Computed values

## Bi2InO6Sc (space group R3), +2.25% shear deformation between [0001] and [11-20]
HSE03 results
computed smallest valence-to-conduction band gap at the same k-point: 4.161 eV

## CaCl2 (space group P42/mnm), at 1.5 GPa
SCAN results
computed smallest valence-to-conduction band gap at the same k-point: 5.934 eV
experimental value: CaCl2 (Pnnm) at ambient pressure: band gap = 10.5 eV (single crystal, XPS and quantum yield)

## O6PbSrTi2 (space group P4/mmm), +0.75% equibiaxial strain in (001)
revTPSS results
computed smallest valence-to-conduction band gap at the same k-point: 2.078 eV

## delafossite CuRhO2 (space group R-3m), +1.6% uniaxial strain along [1-100]
GW (G₀W₀@PBE) results
computed smallest valence-to-conduction band gap at the same k-point: 1.871 eV

## LaNaO6Zr2 (space group Imm2), uniaxially strained by +2% along [010]
HSE06@PBE results
computed smallest valence-to-conduction band gap at the same k-point: 5.857 eV

## GaInO3 (space group R3c), +1.6% [11-20] uniaxial strain, lateral dimensions fixed
vdW-DF-cx results
computed smallest valence-to-conduction band gap at the same k-point: 1.620 eV
experimental value: unstrained GaInO3 (β-Ga2O3 type, C2/m): band gap = 3.3 eV (approximate)

## y-yttrium disilicate, uniaxially strained by -1% along [100]
HSE06@PBE results
computed smallest valence-to-conduction band gap at the same k-point: 7.203 eV

## HfO6Pb2Ti (space group Amm2)
PBE+U results
computed smallest valence-to-conduction band gap at the same k-point: 2.371 eV

## YSc2AlN4 (space group Pm)
GW (G₀W₀@PBEsol) results
computed smallest valence-to-conduction band gap at the same k-point: 2.985 eV

## tetragonal lead tin fluoride
r2SCAN results
computed smallest valence-to-conduction band gap at the same k-point: 3.776 eV
experimental value: PbSnF4 (fluorite, Fm-3m): band gap = 3.5 eV (quenched to room temperature)

## O4SnZr (space group Cmmm)
GW (G₀W₀@PBE) results
computed smallest valence-to-conduction band gap at the same k-point: 3.688 eV

## Ni2SiTeY2 (space group R3m), -3% equibiaxial strain in (0001)
AM05 results
computed smallest valence-to-conduction band gap at the same k-point: 0.524 eV